[detailed balance with unit sticking on optB88-vdW//rev-vdW-DF2] BBr3 on Mo(110) (remark: the same calculation in rev-vdW-DF2 missed its lab check on binding energies; some starts fell apart, so it may be short-lived): log10 k_des(200 °C) in s⁻¹ = 7.8, log10 k_des(300 °C) in s⁻¹ = 9.2, log10 k_des(400 °C) in s⁻¹ = 10.2
[detailed balance with unit sticking on rev-vdW-DF2] atomic I adsorbed on Mo/Si-terminated tetragonal MoSi2(110) (remark: this method missed its lab check on binding energies): log10 k_des(200 °C) in s⁻¹ = -16.4, log10 k_des(300 °C) in s⁻¹ = -11.1, log10 k_des(400 °C) in s⁻¹ = -7.4
[detailed balance with unit sticking on rev-vdW-DF2] CHCOH on Ru(0001) (remark: this method missed its lab check on binding energies): log10 k_des(200 °C) in s⁻¹ = -20.5, log10 k_des(300 °C) in s⁻¹ = -13.8, log10 k_des(400 °C) in s⁻¹ = -9.2